With BEEF-vdW on rev-vdW-DF2 geometries, we obtain for an ordered monolayer of the carboxylic acid C12H24O3 (R-COOH → RCOO* + H*, R = 11-hydroxyundecyl, H* on a surface anion) on clean rutile SnO2 (110) surface (1-molecule cell, 2.33 molecules/nm²) (remark: not checked against measurements; sensitive to the slab's thickness) a reaction energy per molecule (from the uncoated surface and the gas, negative if favourable) of -2.99 eV.

Calculations on an ordered monolayer of the thiol C18H38S (R-SH → RS* + H*, R = octadecyl, H* on a surface anion) on clean rutile GeO2 (110) surface (1-molecule cell, 2.8 molecules/nm²) with r2SCAN+rVV10 on rev-vdW-DF2 geometries (remark: not checked against measurements; sensitive to the slab's thickness) yield a reaction energy per molecule (from the uncoated surface and the gas, negative if favourable) of -3.13 eV.

With optB88-vdW on rev-vdW-DF2 geometries, we obtain for an ordered monolayer of the carboxylic acid C7H6O2 (R-COOH → RCOO* + ½ H2, R = phenyl) on bare Al(111) surface (1-molecule cell, 3.63 molecules/nm²) (remark: not checked against measurements; a thicker slab binds a little more weakly) a reaction energy per molecule (from the uncoated surface and the gas, negative if favourable) of -2.31 eV.

Calculations on an ordered monolayer of the amine C8H19N (R-NH2 → RNH2*, R = octyl) on uncoated beta-Mo2N(001) (2-molecule cell, 3.69 molecules/nm²) with optB88-vdW on rev-vdW-DF2 geometries (remark: not checked against measurements; r2SCAN+rVV10's magnetism here may be an artefact; the uncoated surface has a lower, rebuilt form) yield a reaction energy per molecule (from the uncoated surface and the gas, negative if favourable) of -2.02 eV.

Calculations on an ordered monolayer of the sulfonic acid C18H38O3S (R-SO3H → RSO3* + H*, R = octadecyl, H* on a surface anion) on bare tetragonal SrTiO3(001), TiO2-ended (2-molecule cell, 2.2 molecules/nm²) with optB88-vdW on rev-vdW-DF2 geometries (remark: not checked against measurements) yield a reaction energy per molecule (from the uncoated surface and the gas, negative if favourable) of -4.67 eV.

With r2SCAN+rVV10 on rev-vdW-DF2 geometries, we obtain for an ordered monolayer of the thiol C12H26S (R-SH → RS* + H*, R = dodecyl, H* on a surface anion) on bare β-Ga2O3(010) (4.37 molecules per nm², 3 per cell) (remark: not checked against measurements; the uncoated surface has a lower, rebuilt form; includes a rearrangement of the surface) a reaction energy per molecule (from the uncoated surface and the gas, negative if favourable) of -3.11 eV.

Calculations on an ordered monolayer of the carboxylic acid C11H5F17O2 (R-COOH → RCOO* + ½ H2, R = 1H,1H,2H,2H-perfluorodecyl) on bare Re(0001) (3.81 molecules per nm², 1 per cell) with BEEF-vdW on rev-vdW-DF2 geometries (remark: not checked against measurements) yield a reaction energy per molecule (from the uncoated surface and the gas, negative if favourable) of -1.85 eV and a work function of the uncoated surface of 5.24 eV.

With BEEF-vdW on rev-vdW-DF2 geometries, we obtain for an ordered monolayer of the phosphonic acid C12H27O3P (R-PO(OH)2 → RPO3H* + ½ H2, R = dodecyl) on bare Pt(111) (3.75 molecules per nm², 1 per cell) (remark: not checked against measurements) a reaction energy per molecule (from the uncoated surface and the gas, negative if favourable) of -1.06 eV and a work function of the uncoated surface of 5.92 eV.

With BEEF-vdW on rev-vdW-DF2 geometries, we obtain for an ordered monolayer of the carboxylic acid C7HF5O2 (R-COOH → RCOO* + ½ H2, R = pentafluorophenyl) on bare Ni(111) (2.75 molecules per nm², 1 per cell) (remark: not checked against measurements) a reaction energy per molecule (from the uncoated surface and the gas, negative if favourable) of -0.95 eV and a work function of the uncoated surface of 5.27 eV.

Calculations on an ordered monolayer of the thiol C18H38S (R-SH → RS* + H*, R = octadecyl, H* on a surface anion) on pristine RuO2(110) (2-molecule cell, 5.1 molecules/nm²) with BEEF-vdW on rev-vdW-DF2 geometries (remark: not checked against measurements; r2SCAN+rVV10's magnetism here may be an artefact; without spin, though the layer may be magnetic) yield a reaction energy per molecule (from the uncoated surface and the gas, negative if favourable) of -2.56 eV.